Simulation summary

- NiFeB$_2$ in No. 26: DFT-PBEsol (remark: doubtful: the cell and its end members may not have kept one structure) energy of mixing from FeB and NiB in the Pnma structure -38.09 meV/atom